DFT results

| Crystal | Case | Method | Remark | Core-level Pt 4f7/2 binding-energy shift (relative to Pt bonded to 8 C in gaseous Pt(MeCp)Me3, after adding the adsorbate-free surface's work function) [eV] |
|---|---|---|---|---|
| Ru(0001)-p(2×2)-O (θ = 1/4, hcp sites) | Pt atom (in C9H15Pt; bonded to 8 C) of the adsorbed product of the step Pt(MeCp)Me3 → C9H15Pt* + H* (Pt(MeCp)Me3 dissociates at a C-H bond of the ring's methyl), coverage 0.99 per nm² | RPBE ΔSCF on r2SCAN+rVV10 geometries | not checked against measurements; the product may have lower forms; less sure for a transition metal in a compound | -0.50 |
| clean (111) surface of iridium | Pt atom (in C9H15Pt; bonded to 8 C) of the adsorbed product of the step Pt(MeCp)Me3 → C9H15Pt* + H* (Pt(MeCp)Me3 dissociates at a C-H bond of the ring's methyl), coverage 0.98 per nm² | RPBE ΔSCF on r2SCAN+rVV10 geometries | not checked against measurements; the product may have lower forms; a charge-transfer final state, so the main line may lie higher; less sure for a transition metal in a compound | -0.28 |
| bare NiSi(010), in the setting Pnma, whose b is the shortest axis | Pt atom (in C8H13Pt; bonded to 7 C, and to Si of the surface) of reacted Pt(MeCp)Me3 (split into C8H13Pt (on Si) and CH3 (on Si)), coverage 0.89 per nm² | RPBE ΔSCF on r2SCAN+rVV10 geometries | not checked against measurements; the thin slab distorts; the surface is metastable, as it has a lower form; other products may be lower; less sure for a transition metal in a compound | -1.09 |